Simulation summary

r²SCAN + T-matrix and Boltzmann transport gives P on Si's site in 4H-SiC in P63mc (4H polytype, quasi-cubic (k) Si site, charge +1, no free-carrier scattering, 1e20 defects/cm³, averaged over directions) (remark: this method missed its lab check on dopants that give free carriers; the defect's scattering is probably a little low) a phonon thermal conductivity at room temperature with defect-induced force-constant changes but no mass difference of 410 W/(m K).